DFT results

Q: What does r2SCAN meta-GGA give for IrPt4Ni7 (space group P-3m1)?
A: The density of states within about 0.4 eV of the Fermi energy is 0.960 states/eV per atom, the spin polarization near E_F is -50.48 % and the largest atomic spin magnetic moment is 0.945 μ_B.

Task: estimate the r2SCAN+rVV10 result for Lu_Ba in orthorhombic BaTiO3 (doped with 25% lutetium) (remark: doubtful: the moment doesn't fit the electron count, so bands are partly filled on this k-mesh).
Answer: net μ_spin per cell 0.608 μ_B and largest atomic spin magnetic moment 0.135 μ_B

Task: estimate the GGA-PBEsol result for the (010) face of CsPdTe (space group C2/m) (6.9-Å-thick slab).
Answer: surface energy γ 0.61 J/m^2

Q: What does r2SCAN meta-GGA give for Ge_Co in a sheet of CoAlCl6 (on 1 of 4 sublattice sites) (remark: doubtful: the cells may be in different spin or electronic states, so their differences needn't come from the stated change)?
A: The a is 6.016 angstrom and the change in the in-plane area per atom is 5.338 %.

Q: What does HSEsol give for the (010) face of AgCuNiSn (space group Ama2) (13.4-Å-thick slab)?
A: The calculated energy band gap is 0.00 eV.

Task: estimate the HSE06 hybrid DFT result for the (010) face of BaCaFeN2 (space group C2/m) (9.9-Å-thick slab) (remark: not the ground state).
Answer: calculated energy band gap 0.00 eV

Task: estimate the vdW-DF2 result for the (10-10) face of BaCa3Pd (space group P6_3/mmc) (21.1-Å-thick slab).
Answer: calculated energy band gap 0.00 eV

Q: What does HSE06 hybrid DFT give for neutral V_Si in CdSnSiO5 (space group C2/c) (48-atom cell, μ_i = μ_i(pure element))?
A: The formation enthalpy is 13.48 eV.